Computed values

Ti-Rh-Cu compound Ti₃Rh₄Cu (R-3m) by r2SCAN => permittivity at 633 nm (ε1) 14, permittivity at 633 nm (ε2) 21
Ca-Au-Al compound CaAu₅Al (I-4m2) by r2SCAN => permittivity at 633 nm (ε1) -9.1, permittivity at 633 nm (ε2) 17
ordered Hf₀.₈Ti₀.₂Rh (P4/mmm) by r2SCAN => permittivity at 633 nm (ε1) -2.3, permittivity at 633 nm (ε2) 8.1
Ba₂Sc₂Sn₂O (barium scandium tin oxide) (I4/mmm) by r2SCAN => permittivity at 633 nm (ε1) 5.5, permittivity at 633 nm (ε2) 9.8
Sr-Mg-In compound Sr₃Mg₂In₃ (Immm) by r2SCAN => permittivity at 633 nm (ε1) -7.9, permittivity at 633 nm (ε2) 18
ErNiB₄ (erbium nickel boride) (I4/mmm) by r2SCAN => permittivity at 633 nm (ε1) 1.3, permittivity at 633 nm (ε2) 18
Ti-Pt-In compound TiPt₉In₂ (P4/mmm) by r2SCAN => permittivity at 633 nm (ε1) 5.9, permittivity at 633 nm (ε2) 43
La-Mg-Sn compound LaMg₂Sn (P4/mmm) by r2SCAN => permittivity at 633 nm (ε1) -5.6, permittivity at 633 nm (ε2) 27
Hf-Rh-Cu-Al compound Hf₃Rh₂CuAl₃ (P-62m) by r2SCAN => permittivity at 633 nm (ε1) 0.67, permittivity at 633 nm (ε2) 24
Ba-Pt-Ag compound Ba₄Pt₃Ag (Pmm2) by r2SCAN => permittivity at 633 nm (ε1) 4.0, permittivity at 633 nm (ε2) 12
Y-Zr-Ga compound YZr₂Ga (Cmcm) by r2SCAN => permittivity at 633 nm (ε1) -4.9, permittivity at 633 nm (ε2) 14
AgAu4Zn2Si (R-3m) by r2SCAN => permittivity at 633 nm (ε1) -20, permittivity at 633 nm (ε2) 15
ErFe2B2 (I4/mmm) by r2SCAN => permittivity at 633 nm (ε1) 4.0, permittivity at 633 nm (ε2) 21
CaRh₂P₂ (calcium rhodium phosphide) (I4/mmm) by r2SCAN => permittivity at 633 nm (ε1) -0.51, permittivity at 633 nm (ε2) 18
RhPd₃B₂ (rhodium palladium boride) (C2/m) by r2SCAN => permittivity at 633 nm (ε1) -0.64, permittivity at 633 nm (ε2) 18
ordered Zr₀.₅Ti₀.₅Zn (P4/mmm) by r2SCAN => permittivity at 633 nm (ε1) -1.2, permittivity at 633 nm (ε2) 23